silicon diffusing along a symmetric Σ3 (112)[1-10] tilt grain boundary in BCC tungsten; r2SCAN (remark: this method missed its lab check); ΔE_sub of Si relative to the most stable Si state there: 0.00 eV; energy of the Si_W–v_W pair above the most favourable Si configuration there: 2.73 eV
Si diffusion along the Σ3(111)[1-10] symmetric tilt GB in fcc Cu; r2SCAN (remark: this method missed its lab check); ΔE_sub of Si relative to the most stable Si state there: 0.00 eV; energy of the Si_Cu–v_Cu pair above the most favourable Si configuration there: 1.05 eV